Simulation summary

Formula & Symmetry & Theory & DOS within ~0.2 eV of EF [states/eV per atom] \\
\hline
tetragonal Sn2Nb & I4/mcm & r²SCAN+D3(BJ)+SOC & 0.579 \\